DFT results

| Crystal | Symmetry | Functional | Electron effective mass [mₑ] |
|---|---|---|---|
| ScRbSe2 | R-3m | r²SCAN | 0.68 |
| Ca2TeCl2 | P-3m1 | GGA-PBEsol | 0.52 |